Calculated properties

Q: What does GGA-PBEsol give for the H adatom on the (110) surface of ruthenium aluminide (RuAl) (Pm-3m) (H adsorbed in the middle of the terrace on unreconstructed vicinal (5 4 -1), binding to 2 terrace Ru, 10.9 Å wide terraces, one H every 10.3 Å along the [1-11] step direction) (remark: not checked against measurements)?
A: The ΔE vs. lowest-energy terrace site is 0.01 eV.